When a (010)-oriented monoclinic ordered In$_{0.75}$Al$_{0.25}$As surface [Cm, #8] (8.4 Å film) is calculated with HSE06@PBE, the computed band gap is 1.71 eV.

We ran PET-OMAD-S (machine-learned potential) on a (111)-oriented cubic elemental ruthenium surface [Fm$\bar{3}$m, #225] (6.6 Å film) and found that its surface formation energy is 2.61 J m⁻².